DFT results

DD-RSH-CAM gives an interstitial Cu atom (Cu(i)) in ferroelectric LiNbO3 (remark: a lower state may be missing; a charge may not be stable; the guest may have taken a host atom's site; this method missed its lab check on levels) a free-to-bound emission linewidth at 300 K (electron capture in charge state +3) of 0.79 eV.
HSE predicts that a Ta-on-B substitution (Ta(B)) in zinc blende BN has a free-to-bound emission linewidth at 300 K (electron capture in charge state +2) of 0.60 eV.
DD-RSH-CAM gives an interstitial C atom (C(i)) in rutile TiO2 (remark: a lower state may be missing; this method missed its lab check on levels) a FWHM at 300 K of the luminescence from hole capture by a centre of charge +3 of 0.79 eV.
HSE predicts that a Pd-on-Mo substitution (Pd(Mo)) in 2H-MoS2 (P6_3/mmc) (remark: a less sure level; a lower state may be missing) has a free-to-bound emission linewidth at 300 K (electron capture in charge state 0) of 0.21 eV.
HSE gives a Pb-on-Mg substitution (Pb(Mg)) in periclase (MgO) (remark: a charge may not be stable) a free-to-bound emission linewidth at 300 K (electron capture in charge state +1) of 0.79 eV.
DD-RSH-CAM gives interstitial Ta in zinc-blende GaP (F-43m) (remark: a lower state may be missing; this method missed its lab check on levels) a free-to-bound emission linewidth at 300 K (electron capture in charge state +2) of 0.23 eV.
DD-RSH-CAM predicts that a Ru-on-Al substitution (Ru(Al)) in scandium aluminum nitride (ScAl7N8) (Cm) (ordered alloy, Wyckoff position 2a, coordinated by 4 N at an average distance of 1.91 Å) has a FWHM at 300 K of the luminescence from hole capture by a centre of charge 0 of 0.64 eV.
HSE gives Na on In's site in InAl7N8 (Cm) (an ordered alloy) (remark: a charge may not be stable) a free-to-bound emission linewidth at 300 K (electron capture in charge state -1) of 0.60 eV.
DD-RSH-CAM gives Fe on Al's site in alpha-AlF3 (R-3c) (remark: this method missed its lab check on levels) a FWHM at 300 K of the luminescence from hole capture by a centre of charge -1 of 0.91 eV.
DD-RSH-CAM gives an interstitial K atom (K(i)) in m-HfO2 (remark: the carriers may be the host's own; a lower state may be missing; this method missed its lab check on levels) a FWHM at 300 K of the luminescence from hole capture by a centre of charge 0 of 0.54 eV.
HSE predicts that a Ce-on-In substitution (Ce(In)) in zinc indium gallium oxide (ZnInGaO4) (R3m) (remark: not checked against measurements) has a FWHM at 300 K of the luminescence from hole capture by a centre of charge 0 of 0.67 eV.
DD-RSH-CAM predicts that a Na-on-Ga substitution (Na(Ga)) in beta-Ga2O3 (Wyckoff position 4i, 6-fold coordinated by O, average bond length 1.99 Å) has a free-to-bound emission linewidth at 300 K (electron capture in charge state -1) of 0.74 eV.
DD-RSH-CAM predicts that a Cr-on-Hf substitution (Cr(Hf)) in hafnium zirconium oxide (HfZrO4) (P2_1) (chemically ordered alloy) (remark: this method missed its lab check on levels) has a FWHM at 300 K of the luminescence from hole capture by a centre of charge -2 of 0.80 eV.
HSE predicts that Sr on Ga's site in wurtzite GaN (P63mc) (remark: not checked against measurements) has a free-to-bound emission linewidth at 300 K (electron capture in charge state 0) of 0.48 eV.
HSE gives Ru on Be's site in wurtzite BeO (P63mc) a FWHM at 300 K of the luminescence from hole capture by a centre of charge -1 of 0.86 eV.
HSE predicts that a Ru-on-Zr substitution (Ru(Zr)) in ferroelectric orthorhombic ZrO2 has a free-to-bound emission linewidth at 300 K (electron capture in charge state 0) of 0.66 eV.
HSE gives a F-on-O substitution (F(O)) in C-type Sc2O3 (remark: a charge may not be stable; this method missed its lab check on levels) a FWHM at 300 K of the luminescence from hole capture by a centre of charge 0 of 0.69 eV.
HSE predicts that Mn on Al's site in wurtzite AlN (P63mc) (remark: this method missed its lab check on levels) has a free-to-bound emission linewidth at 300 K (electron capture in charge state 0) of 0.67 eV.
HSE gives a Ta-on-Al substitution (Ta(Al)) in indium aluminum arsenide (In3AlAs4) (P-43m) (chemically ordered alloy) a free-to-bound emission linewidth at 300 K (electron capture in charge state +2) of 0.18 eV.
HSE gives an interstitial O atom (O(i)) in Al7BN8 (Cm) (chemically ordered alloy) (remark: a lower state may be missing; the guest may have taken a host atom's site; this method missed its lab check on levels) a free-to-bound emission linewidth at 300 K (electron capture in charge state +1) of 0.84 eV.
DD-RSH-CAM gives a Li-on-Ca substitution (Li(Ca)) in calcium fluoride (CaF2) (Fm-3m) (remark: this method missed its lab check on levels) a free-to-bound emission linewidth at 300 K (electron capture in charge state 0) of 1.20 eV.
DD-RSH-CAM predicts that an Ir-on-Ta substitution (Ir(Ta)) in B-Ta2O5 has a free-to-bound emission linewidth at 300 K (electron capture in charge state 0) of 0.74 eV.
HSE predicts that a La-on-Ti substitution (La(Ti)) in tetragonal BaTiO3 (P4mm) (remark: the perfect host is probably unstable at 0 K; not checked against measurements) has a free-to-bound emission linewidth at 300 K (electron capture in charge state 0) of 0.71 eV.
HSE gives a Nb-on-Hf substitution (Nb(Hf)) in hafnon (HfSiO4) (remark: this method missed its lab check on levels) a FWHM at 300 K of the luminescence from hole capture by a centre of charge 0 of 0.70 eV.
DD-RSH-CAM predicts that an interstitial K atom (K(i)) in α-quartz SiO2 (P3_221) (remark: a lower state may be missing; this method missed its lab check on levels) has a FWHM at 300 K of the luminescence from hole capture by a centre of charge 0 of 1.22 eV.
HSE predicts that a Na-on-Al substitution (Na(Al)) in MgAl2O4 spinel has a free-to-bound emission linewidth at 300 K (electron capture in charge state -1) of 0.76 eV.
DD-RSH-CAM predicts that a Ti-on-Al substitution (Ti(Al)) in zinc blende AlAs (F-43m) (remark: this method missed its lab check on levels) has a FWHM at 300 K of the luminescence from hole capture by a centre of charge -1 of 0.24 eV.
HSE gives a Ti-on-La substitution (Ti(La)) in A-La2O3 (remark: this method missed its lab check on levels) a FWHM at 300 K of the luminescence from hole capture by a centre of charge 0 of 0.80 eV.
HSE predicts that Si on As's site in α-As2Te3 (C2/m) (on the 4i site with 6 Te neighbours at a mean 2.87 Å) (remark: a charge may not be stable; this method missed its lab check on levels) has a FWHM at 300 K of the luminescence from hole capture by a centre of charge -1 of 0.19 eV.
HSE predicts that an As-on-Zn substitution (As(Zn)) in zinc blende ZnSe (F-43m) has a FWHM at 300 K of the luminescence from hole capture by a centre of charge 0 of 0.49 eV.
HSE gives P on O's site in Si2ON2 (Cmc21) (remark: not checked against measurements) a free-to-bound emission linewidth at 300 K (electron capture in charge state 0) of 0.64 eV.
HSE predicts that a Sr-on-Si substitution (Sr(Si)) in α-Si3N4 (Wyckoff 6c, CN = 4 (N), d_avg = 1.74 Å) (remark: a charge may not be stable) has a free-to-bound emission linewidth at 300 K (electron capture in charge state -1) of 0.71 eV.